Simulation summary

Formula  System  Functional  Remark  log k (base 10, k in s⁻¹) for the surface reaction from the adsorbed state at 250 °C
amorphous HfO2 film surface with an areal OH density of 6.7/nm²  reaction Hf(NMe2)4 → HfC8H24N4(H)* (in which the surface's O-H bond parts, with what it took from the surface in brackets; Hf(NMe2)4 = tetrakis(dimethylamido)hafnium) at a full inhibitor layer of phenylphosphonic acid (bound by PhPO3H2 + OH* → PC6H5O3* + H* + H2O; 3.3 per nm²), 1.19 nm² cell, gas at 10 Pa  transition-state theory on rev-vdW-DF2//r2SCAN+rVV10  not checked against measurements; one patch of a glass that a learned potential made; with estimated vibrations  -2.8